First-principles data

Tb2Ni2Zn [Immm], (013) surface, no spin
functional: DFT-r2SCAN
surface energy: 1.3 J/m^2

MgNi₄O₈(001) surface [Imm2]
functional: r²SCAN+U
surface energy: 0.7 J/m^2

Ta₄W(100) surface [I4/m]
functional: DFT-PBEsol
surface energy: 3.0 J/m^2

Fe₃Mn₁₃(122) surface [Amm2]
functional: DFT-r2SCAN
surface energy: 1.9 J/m^2

ordered Ga₀.₂₅Al₀.₇₅N(001) surface [Pm]
functional: DFT-r2SCAN
surface energy: 2.2 J/m^2

NbV2 [Fd-3m], (210) surface
functional: DFT-r2SCAN
surface energy: 2.8 J/m^2

Si₂Te₂Y₅(100) surface [Cmce]
functional: DFT-r2SCAN
surface energy: 0.4 J/m^2

Zr5Al3 [I4/mcm], (110) surface
functional: DFT-r2SCAN
surface energy: 1.8 J/m^2

MnN₂₇Sc₁₈Y₈(111) surface [C2/m]
functional: DFT-r2SCAN
surface energy: 1.8 J/m^2

CuZr₂(100) surface [C2/m]
functional: DFT-r2SCAN
surface energy: 1.9 J/m^2

ordered Hf₃Sn₀.₁₂₅Si₁.₈₇₅(101) surface [Imm2]
functional: DFT-r2SCAN
surface energy: 2.2 J/m^2

HfNTi(0001) surface [P3̄m1]
functional: DFT-r2SCAN
surface energy: 2.3 J/m^2

Cu₂GeS₄Sr(0001) surface [P3₂21]
functional: DFT-r2SCAN
surface energy: 0.6 J/m^2

wittichenite BiCu₃S₃(110) surface
functional: DFT-r2SCAN
surface energy: 0.3 J/m^2

Pt₂W(110) surface [Immm]
functional: DFT-r2SCAN
surface energy: 2.2 J/m^2

Au₃₁InS₁₆(011̄5) surface [R3̄m]
functional: DFT-r2SCAN
remark: perhaps lowered by a distortion
surface energy: 0.4 J/m^2